Task: estimate the r2SCAN+rVV10 result for Ta(110) on TaN-ended Ta2N(11−21) (ε-Fe2N structure).
Answer: interfacial work of separation 4.53 J m-2, min(W_sep, 2γ_metal) 4.53 J m-2, equilibrium contact angle 54.2 deg and interfacial spacing d 2.27 Å

Task: estimate the r2SCAN+rVV10 result for a Sc2O2S(0001)/Bi2Se3(0001) stack.
Answer: interfacial work of separation 0.278 J m-2, shortest interfacial contact distance 3.06 Å and interface dipole Δ -0.120 eV

Task: estimate the r2SCAN+rVV10 result for a Hf5Ge3(10-10)/cubic TaN(100) stack.
Answer: interfacial work of separation 3.61 J m-2, shortest interfacial contact distance 2.04 Å and ΔΦ (film relative to the substrate) 0.653 eV

Q: What does r2SCAN+rVV10 give for a Ba2CaWO6(101)/MoSe2(0001) stack?
A: The interfacial work of separation is 0.419 J m-2, the shortest interfacial contact distance is 3.03 Å and the interface dipole Δ is -1.06 eV.

Q: What does r2SCAN+rVV10 give for Fm-3m Cu(100) on Pbcn MgTe2O5(001) (remark: this method failed a lab check: work of separation)?
A: The interfacial work of separation is 0.504 J m-2.

Task: estimate the r2SCAN+rVV10 result for Cmcm YGe3(010) on C2/m CuAl(001).
Answer: interfacial work of separation 2.54 J m-2, shortest interfacial contact distance 2.51 Å and ΔΦ (film relative to the substrate) 0.309 eV

Task: estimate the r2SCAN+rVV10 result for Fm-3m Co2MnGe(111) on P-3m1 AgScSe2(0001) (remark: this method failed a lab check: work of separation).
Answer: interfacial work of separation 2.45 J m-2

Q: What does r2SCAN+rVV10 give for Y2Si2O7(111) covered by Bi(0001) (remark: this method failed a lab check: a work of adhesion's change between two substrates)?
A: The interfacial work of separation is 0.370 J m-2 and the min(W_sep, 2γ_metal) is 0.368 J m-2.

Task: estimate the r2SCAN+rVV10 result for a ZnPtF6(01-12)/hexagonal MoS2(0001) stack.
Answer: interfacial work of separation 0.221 J m-2, shortest interfacial contact distance 2.84 Å and interface dipole Δ 0.965 eV

Task: estimate the r2SCAN+rVV10 result for a Te2O5(001)/PbS(110) stack.
Answer: interfacial work of separation 0.596 J m-2 and shortest interfacial contact distance 2.33 Å

Task: estimate the r2SCAN+rVV10 result for a Ba4As2O(001)/La2O2S(0001) stack.
Answer: interfacial work of separation 0.525 J m-2, shortest interfacial contact distance 2.61 Å and interface dipole Δ -0.122 eV

Q: What does r2SCAN+rVV10 give for an Ag3PO4(110)/InGaAs2(100) [zincblende (110)] stack?
A: The interfacial work of separation is 1.13 J m-2, the shortest interfacial contact distance is 1.92 Å and the interface dipole Δ is 0.384 eV.

Q: What does r2SCAN+rVV10 give for a Be(0001)/WC(10-10) stack?
A: The interfacial work of separation is 4.33 J m-2, the shortest interfacial contact distance is 1.71 Å and the ΔΦ (film relative to the substrate) is -0.0962 eV.

Task: estimate the r2SCAN+rVV10 result for Pnma YAlO3(001) on F-43m ZnS(110).
Answer: interfacial work of separation 1.44 J m-2, shortest interfacial contact distance 1.97 Å and interface dipole Δ -1.28 eV

Task: estimate the r2SCAN+rVV10 result for a PrCd(111)/hexagonal MoS2(0001) stack (remark: this method failed a lab check: work of separation).
Answer: interfacial work of separation 1.19 J m-2

Q: What does r2SCAN+rVV10 give for a Ta(110)/Na(110) stack, coincidence cell 2?
A: The interfacial work of separation is 1.44 J m-2, the shortest interfacial contact distance is 3.07 Å and the ΔΦ (film relative to the substrate) is 1.99 eV.

Q: What does r2SCAN+rVV10 give for a LuIr2(111)/Hf(0001) stack?
A: The interfacial work of separation is 5.90 J m-2, the shortest interfacial contact distance is 2.68 Å and the ΔΦ (film relative to the substrate) is 0.880 eV.

Task: estimate the r2SCAN+rVV10 result for a Sb(0001)/Cu2ZnSiTe4(110) stack (remark: this method failed a lab check: work of separation).
Answer: interfacial work of separation 0.373 J m-2

Task: estimate the r2SCAN+rVV10 result for I-42d AgGaS2(110) on R-3m YOF(0001).
Answer: interfacial work of separation 0.392 J m-2, shortest interfacial contact distance 1.87 Å and interface dipole Δ 1.24 eV

Q: What does r2SCAN+rVV10 give for a cubic NbN(100)/ThCl4(001) stack (remark: this method failed a lab check: work of separation)?
A: The interfacial work of separation is 0.842 J m-2.

Task: estimate the r2SCAN+rVV10 result for an AgAlSe2(101)/In4Sn3O12(001) stack.
Answer: interfacial work of separation 1.51 J m-2, shortest interfacial contact distance 1.74 Å and interface dipole Δ 0.566 eV

Task: estimate the r2SCAN+rVV10 result for a Ca2GeO4(100)/TiO2(101) (P42/mnm) stack.
Answer: interfacial work of separation 0.823 J m-2, shortest interfacial contact distance 1.93 Å and interface dipole Δ -2.36 eV

Task: estimate the r2SCAN+rVV10 result for Im-3m W(110) on P42/mnm CrO2(110), fit 2.
Answer: interfacial work of separation 3.64 J m-2, shortest interfacial contact distance 1.83 Å and ΔΦ (film relative to the substrate) -1.01 eV

Q: What does r2SCAN+rVV10 give for P63/mmc TaS2(0001) on Pm-3m BaSnO3(100) (remark: this method failed a lab check: work of separation)?
A: The interfacial work of separation is 0.570 J m-2.